Computed values

| crystal | symmetry | system | theory | result |
|---|---|---|---|---|
| monoclinic Ca3Mn2N4 | C2/m | AFM, alternating (010) planes | WC | theoretical band gap E_g 0.00 eV |
| monoclinic K2HgCl4 | C2/m | - | PBEsol | formation energy per atom -1.41 eV/atom |
| rhombohedral Ba3Sn2GeF18 | R32 | - | G0W0+BSE | electron–hole binding energy of the lowest direct excitonic state 2.685 eV; energy of the lowest optically active exciton 8.013 eV; photon energy at which the absorption coefficient reaches 10 μm⁻¹ 7.847 eV; optical reflectivity at a wavelength of 589 nm 3.078 %; n at 589 nm 1.425; n at 193 nm 1.528 |
| monoclinic ordered Zr2Te2.5S0.5 | C2/m | +1.5% isotropic strain within the (010) plane | PET-OMAD-S (machine-learned potential) | V/N 25.9 A^3/atom |
| tetragonal Fe2Ir4GaAl | P4/mmm | - | PBEsol | magnetic moment per atom 1.07 μ_B/atom |
| r-BN | R3m | [1-100], [11-20] shear strain component = +3% | r²SCAN+rVV10 | average nearest-neighbor distance ⟨d_NN⟩ 1.433 Å; shortest B–neighbor distance in the first coordination shell 1.433 Å; distance from B to its farthest first-shell neighbor 1.455 Å |
| Fe3CoPt4 | C2/m | - | PBEsol | magnetic moment per atom 1.49 μ_B/atom |
| rhombohedral Hf2V3Os | R-3m | - | SCAN | V/N 15.8 A^3/atom |
| orthorhombic Al2TiO5 | Pnnm | - | rigid-ion Morse (force field) | V/N 11.8 A^3/atom |
| tetragonal Pd2CuIn | P4/mmm | - | HSE06 | elastic stiffness constant C13 120.0 GPa; elastic stiffness constant C33 184.0 GPa; elastic stiffness constant C44 74.87 GPa; Poisson's ratio (Voigt–Reuss–Hill average) 0.326; longitudinal wave velocity of the polycrystalline aggregate 4.506 km/s; transverse elastic wave velocity in the polycrystal 2.288 km/s |
| trigonal CaBiAsO6 | P312 | - | SevenNet-0 (machine-learned potential) | K_0 94 GPa |
| hexagonal ZnHgSb | P6_3mc | - | SevenNet-0 (machine-learned potential) | V/N 25.7 A^3/atom |